Simulation summary

crystal; symmetry; system; functional; result
Sc₃GeN; Cmcm; -; DFT (r2SCAN); "resistivity at 300 K (a) 21 μΩ cm; resistivity at 300 K (b) 77 μΩ cm; resistivity at 300 K (c) 160 μΩ cm"
BaV₂O₆; C222; holes; HSE06 + spin-orbit coupling; "Seebeck coefficient at 900 K (doping 1e+18 per cm³) 777 μV/K; Seebeck coefficient at 900 K (doping 1e+19 per cm³) 578 μV/K; Seebeck coefficient at 900 K (doping 1e+20 per cm³) 380 μV/K; Seebeck coefficient at 900 K (doping 1e+21 per cm³) 185 μV/K"